Simulation summary

| compound | symmetry | theory | remark | energy above hull [meV/atom] | density [g/cm³] | net moment without 4f moments [μB per formula unit] |
|---|---|---|---|---|---|---|
| CsSmMnBr6 | P312 | r2SCAN+U+rVV10 | 4f levels left out | 62 | 3.85 | 5 |